Task: estimate the ωB97M-V//r2SCAN+rVV10 result for the reaction Si-H* + SiMe3(NMe2) → Si-SiMe3* + HNMe2 (ligand exchange on a hydrogen-ended surface) on Si(100)-(2×1) with H-Si-Si-H surface dimers (1.18 nm² cell) (remark: not checked against measurements).
Answer: forward reaction barrier from the adsorbed state 1.29 eV, ETS − E(separated reactants) 0.78 eV, activation energy of the reverse reaction starting from the adsorbed products 1.01 eV and max(Ej − Ei) over all states i and later states j of the reaction path, including the desorbed state 1.29 eV

Q: What does B2GP-PLYP-D3(BJ)//ωB97X-D3(BJ) give for the gas-phase dissociative electron attachment e⁻ + SiH3(NSi2H6) → SiH3 + NSi2H6⁻ (remark: not checked against measurements)?
A: The thermodynamic energy threshold E_thr at 0 K is 1.76 eV.

Q: What does r2SCAN on HSE06 geometries give for the (Hᵢ–Fe_Ga) defect complex in wurtzite GaN (#186) (charge 0, spin 2, about Cs symmetry, nucleus: N with 3 Ga at 1.92 to 1.94 Å and 1 Fe at 1.94 Å, 1.94 Å from the atom with the most spin) (remark: in a test radical the isotropic part was over 25% off the all-electron value)?
A: The isotropic ¹⁴N hfcc is 3.80 MHz and the dipolar hyperfine coupling T of ¹⁴N (A∥ = A_iso + 2T) is 0.63 MHz.

Task: estimate the r2SCAN+rVV10 result for trifluoroacetylacetone (enol) adsorbed on bare TiN(100) (coverage 0.86 per nm², intact) (remark: at best metastable, as a reacted form is lower in r2SCAN+rVV10).
Answer: length of the shortest adsorbate-to-surface C-Ti bond 2.30 Å, length of the shortest adsorbate-to-surface O-Ti bond 1.99 Å, maximum change in C–O bond length upon adsorption 0.168 Å, largest adsorption-induced change in C-C bond length 0.121 Å and maximum change in O–H bond length upon adsorption -0.046 Å